chlorine at the coincidence-lattice interface between the (001) faces of W and TiN, interfacial solute density of one atom per 0.80 nm², 8:9 surface cells in coincidence at 45°, TiN side strained by -0.2% and -0.2% by r2SCAN meta-GGA (remark: not checked against measurements; an idealized interface, with no sites tried inside the TiN; a lower, rearranged form isn't counted) => free-surface segregation energy, solute on the TiN fracture surface, referenced to a substitutional site in bulk tungsten (negative if bound) -7.18 eV
S at the W Σ3 (112) symmetric tilt GB with [1-10] tilt axis (bcc), 0.74 nm² per solute atom by r2SCAN meta-GGA (remark: not checked against measurements) => surface segregation energy from a substitutional site in bulk W, solute left at its as-cleaved site (negative if bound) -4.51 eV